crystal; method; length of the reacting B–C bond in the first reactant [Å]; Mayer bond order (MBO) of the reactive B–C bond in the first reactant; q(B) (Hirshfeld, reactant 1) [e]; d(H–F) of the reacting bond in the second reactant [Å]; Mayer bond index for the H-F bond that reacts in the second reactant
protolytic elimination of CH4 from BF(CH3)2 + HF to form BF2CH3 in the gas phase; ωB97X-D3(BJ); 1.57; 1.19; 0.27; 0.93; 0.97